ωB97X-D3(BJ) gives the activated complex of the bimolecular gas-phase abstraction in which GaF3 and SiH3 react to form GaF2 and SiH3F (doublet reaction channel) a Ga-F distance (breaking bond) of 1.84 Å, a Ga-F Mayer bond order (breaking bond) of 0.71, a Si-F distance (forming bond) of 2.24 Å and a Si-F Mayer bond order (forming bond) of 0.28. ωB97X-D3(BJ) gives gaseous GaF⁺ (doublet, cation of: gallium monofluoride) a Ga-F distance of 1.707 Å. ωB97X-D3(BJ) predicts that the gas-phase formation of GaHF2 and SiHCl2F from GaF3 and SiH2Cl2 via ligand exchange has a Ga-F distance (reacting bond in the first reactant) of 1.73 Å, a Ga-F Mayer bond order (reacting bond in the first reactant) of 1.06, a Hirshfeld charge on the Ga in the first reactant of 0.83 e, a Si-H distance (reacting bond in the second reactant) of 1.47 Å, a Si-H Mayer bond order (reacting bond in the second reactant) of 0.94 and a Hirshfeld charge on the Si in the second reactant of 0.35 e. ωB97X-D3(BJ) gives the product complex of the gas-phase ligand exchange GaF3 + AlI3 → GaF2I + AlFI2 (singlet) a Ga-F distance (bond that the reaction breaks) of 4.08 Å, a Ga-F Mayer bond order (bond that the reaction breaks) of 0.00, a Al-I distance (bond that the reaction breaks) of 4.83 Å, a Al-I Mayer bond order (bond that the reaction breaks) of 0.00, a Ga-I distance (bond that the reaction forms) of 2.43 Å and a Ga-I Mayer bond order (bond that the reaction forms) of 1.22. ωB97X-D3(BJ) predicts that gaseous GaF2Br⁺ (doublet, cation of: bromodifluorogallium) has a Ga-F distance (center to ligand) of 1.694 Å, a Ga-Br distance of 2.461 Å, a smallest Br-Ga-F angle of 105 degrees, a largest Br-Ga-F angle of 106 degrees and a F-Ga-F angle of 149 degrees. ωB97X-D3(BJ) predicts that the GaF3 + H → GaF2 + HF abstraction transition state in the gas phase (doublet reaction channel) has a Ga-F distance (breaking bond) of 1.93 Å, a Ga-F Mayer bond order (breaking bond) of 0.59, a H-F distance (forming bond) of 1.31 Å and a H-F Mayer bond order (forming bond) of 0.34. ωB97X-D3(BJ) gives gaseous GaFBr⁻ (singlet, anion of: bromofluorogallium) a Ga-F distance of 1.855 Å, a Ga-Br distance of 2.579 Å and a Br-Ga-F angle of 97 degrees. ωB97X-D3(BJ) gives gaseous GaF(NH2)⁻ (singlet, anion of: amidofluorogallium) a Ga-F distance of 1.891 Å, a Ga-N distance of 1.933 Å and a F-Ga-N angle of 94 degrees. ωB97X-D3(BJ) gives a reaction intermediate of GaF3 + AlCl3 → GaClF2 + AlCl2F (ligand exchange, gas phase) (2S+1 = 1, both reactant-side and product-side bonds present) a Ga-F distance (bond that the reaction breaks) of 1.93 Å, a Ga-F Mayer bond order (bond that the reaction breaks) of 0.48, a Al-Cl distance (bond that the reaction breaks) of 2.29 Å, a Al-Cl Mayer bond order (bond that the reaction breaks) of 0.68, a Ga-Cl distance (bond that the reaction forms) of 2.26 Å and a Ga-Cl Mayer bond order (bond that the reaction forms) of 0.67. ωB97X-D3(BJ) predicts that the GaF3···HCOOH precursor complex on the gas-phase protolysis pathway to Ga(HCOO)F2 + HF (spin singlet) has a Ga-F distance (bond that the reaction breaks) of 1.82 Å, a Ga-F Mayer bond order (bond that the reaction breaks) of 0.76, a H-O distance (bond that the reaction breaks) of 1.02 Å, a H-O Mayer bond order (bond that the reaction breaks) of 0.83, a Ga-O distance (bond that the reaction forms) of 1.97 Å and a Ga-O Mayer bond order (bond that the reaction forms) of 0.54. ωB97X-D3(BJ) gives the product complex of the gas-phase silylation GaF3 + Si2H6 → Ga(SiH3)F2 + SiH3F (singlet) a Ga-F distance (bond that the reaction breaks) of 2.17 Å, a Ga-F Mayer bond order (bond that the reaction breaks) of 0.21, a Si-Si distance (bond that the reaction breaks) of 5.09 Å, a Si-Si Mayer bond order (bond that the reaction breaks) of 0.00, a Ga-Si distance (bond that the reaction forms) of 2.37 Å and a Ga-Si Mayer bond order (bond that the reaction forms) of 0.96. ωB97X-D3(BJ) gives the gas-phase ligand exchange GaF3 + AlH(CH3)2 → GaHF2 + Al(CH3)2F a Ga-F distance (reacting bond in the first reactant) of 1.73 Å, a Ga-F Mayer bond order (reacting bond in the first reactant) of 1.06, a Hirshfeld charge on the Ga in the first reactant of 0.83 e, a Al-H distance (reacting bond in the second reactant) of 1.59 Å, a Al-H Mayer bond order (reacting bond in the second reactant) of 0.94 and a Hirshfeld charge on the Al in the second reactant of 0.55 e. PBE0-D3(BJ) gives gaseous GaF3(NCMe) (NCMe: acetonitrile) a Ga-F distance (centre to ligand) of 1.742 Å, a Ga-N distance (centre to ligand) of 2.044 Å, an intrinsic atomic orbital charge on the central Ga of 1.47 e and a Bader charge on the central Ga of 2.09 e. ωB97X-D3(BJ) predicts that gaseous GaFCl2⁺ (doublet, cation of: dichlorofluorogallium) has a Ga-F distance of 1.686 Å, a Ga-Cl distance (center to ligand) of 2.152 Å, a Cl-Ga-Cl angle of 79 degrees, a smallest Cl-Ga-F angle of 140 degrees and a largest Cl-Ga-F angle of 141 degrees.